{"formula": "SrBrCl", "sg": "#129", "case": "1 + 1 superlattice", "xc": "HSE06+BSE", "refractive index at 589 nm with excitons": 1.935}
{"formula": "HfSn3O8", "sg": "P-4m2", "case": "-0.5% uniaxial strain along [001]", "xc": "HSE06+BSE", "refractive index at 589 nm with excitons": 1.970}
{"formula": "strontium metatantalate", "sg": "#55", "xc": "HSE06+BSE", "refractive index at 589 nm with excitons": 2.222}
{"formula": "CdLa2SiO6", "sg": "#148", "xc": "G0W0+BSE", "refractive index at 589 nm with excitons": 2.148}